Computed values

Formula, System, Method, Remark, Mixing energy relative to isostructural GeSe and GeS sheets [meV atom⁻¹]
ordered GeSe0.5S0.5, ultrathin sheet, MS2, doubtful: it includes the strain energy of another functional's geometry, 7.520